Simulation summary

We ran r2SCAN+rVV10 on Cr2Te4Tl (No. 166) and found that its formation energy is -0.40 eV atom⁻¹. When Y2Pt3AuGe4 (P-4m2) is calculated with r2SCAN, the density of electronic states at ε_F is 0.43 per eV per atom. We ran r2SCAN on Ca6Mg6Sr (No. 71) and found that its bandwidth of hyperbolic dispersion is 0.00 eV and its average imaginary part of the interband relative permittivity (800–2500 nm) is 23. We ran r2SCAN on LiO2 (No. 61) and found that its electron effective mass along [001] is 5.3 m0, its electron effective mass along [100] is 10 m0 and its electron effective mass along b is 18 m0.